First-principles data

Cs2ThI4Br2 (I4/mmm, #139) / HSE06 / mass per unit volume 4.414 g/cm³ / average nearest-neighbor distance ⟨d_NN⟩ 3.242 Å / unit cell dimension a 8.685 Å / c-axis lattice parameter 11.62 Å / average distance from I to the nearest atom 3.079 Å / average distance from Br to the nearest atom 2.803 Å
wolframite-type indium orthovanadate, Ta-for-vanadium substitution, 1 out of 4 / DD-RSH-CAM / computed largest energy gap near the Fermi level 4.443 eV / computed energy gap between occupied and unoccupied states 4.443 eV
beta-RbCrCl3(100) slab, 18.0 Å thick / SOGGA (remark: not the ground state; doubtful: it includes the strain energy of another functional's geometry) / γ_surf 0.13 J m⁻²
Hf2VZn (P4/mmm), (110) surface, 6.9 Å film / HSE06 / computed band gap E_g 0.00 eV
W2Mo3S2Se8, V substituting for Mo (site 3 of 3) in a sheet, 1 in 6 / SCAN+rVV10 (remark: doubtful) / total spin moment m_s of the cell 0.996 μ_B
Sn5PbO8 (P2/m, #10) / HSE06 / onset of the high-absorption region (α ≥ 10/μm) 2.194 eV / reflectance at 589 nm 20.20 % / index of refraction at 589 nm 2.561 / Im(ñ) at 589 nm 0.394 / index of refraction at 193 nm 2.234 / Im(ñ) at 193 nm 1.349
Ti5V7(10-10) slab (P-3m1, #164), 12.9 Å thick / HSE12s / electron work function 3.97 eV
Sn2Si5 (C2/m, #12), B-for-Si substitution (site 2 of 5), 1 out of 30 / PBEsol / ΔE_sub 1.16 eV
Hf3Zr2C3N2 (Cm, #8), H-for-C substitution (site 1 of 3), 1 out of 9 / r²SCAN / D(E) averaged from about 0.4 eV below to about 0.4 eV above E_F 0.215 states/eV per atom
BZrN2Cl (I-4m2, #119), O-for-N substitution, 1 out of 10 / PBEsol (remark: doubtful) / total spin moment m_s of the cell 0.230 μ_B / largest local spin magnetic moment μ_spin 0.041 μ_B
V2Rh9Al (P4/mmm) / SCAN+rVV10 / D(E) averaged from about 0.4 eV below to about 0.4 eV above E_F 0.745 states/eV per atom
Ga7PAs2Sb4 (Imm2, #44) / HSE06 / computed largest energy gap near the Fermi level 0.811 eV / computed energy gap between occupied and unoccupied states 0.811 eV